Computed values

crystal & system & method & remark & energy change on adsorption of the intact molecule (negative if bound) [eV] \\
\hline
a-SiO$_2$ (4.1 OH/nm²) & HfI4 adsorbed on a full inhibitor layer of bis(dimethylamino)dimethylsilane (bound by SiMe2(NMe2)2 + H* → SiC4H12N* + C2H7N; 2.1 per nm²), less one molecule per cell,, supercell area of 1.45 nm² & optB88-vdW//r2SCAN+rVV10 & not checked against measurements; one patch of a glass that a learned potential made; the reference layer relaxed to a lower form; the slab has a lower form & -0.80 \\
clean W(110) surface & (cyclopentadienyl)trimethoxohafnium adsorbed on a full inhibitor layer of (dimethylamino)trimethylsilane (bound by SiMe3(NMe2) → SiC5H14N* + ½ H2; 2.0 per nm²), less one molecule per cell,, supercell area of 1.48 nm² & optB88-vdW//r2SCAN+rVV10 & not checked against measurements & -2.90 \\
bare Ru(0001) & HfCl4 adsorbed on a full inhibitor layer of iodoethane (bound by EtI → C2H4* + I* + ½ H2; 2.5 per nm²), 1.57 nm² cell & rev-vdW-DF2//r2SCAN+rVV10 & not checked against measurements; the inhibitors move aside, over an unknown barrier & -0.33 \\